DFT results

[HSE06] trigonal Mg₆Cu₂Pd (#164): calculated Eg = 0.00 eV
[DD-r2SCANH] tetragonal AlBN₂ (#115), (110) in-plane biaxial strain of +1.5%, no out-of-plane cell relaxation: calculated Eg = 5.15 eV
[TM] MgYPt2 (Fm-3m): calculated Eg = 0.00 eV
[r2SCAN] monoclinic ordered Cs₀.₄Li₀.₆At (#12), under biaxial strain of +1.2% in the (100) plane: calculated Eg = 3.51 eV